DFT results

| Crystal | Symmetry | Functional | Energy below which phonons contribute half of the electrical resistivity at 77 K [meV] |
|---|---|---|---|
| 1T-NiTe2 | P-3m1 | PBEsol + spin-orbit coupling | 11 |
| Y3Rh2PdSn3 | P-62m | r2SCAN | 10 |
| thulium platinum silicide (TmPt2Si) | Pnma, #62 | r2SCAN | 8.9 |
| BaPtAs2 | Cmcm | PBEsol + spin-orbit coupling | 10 |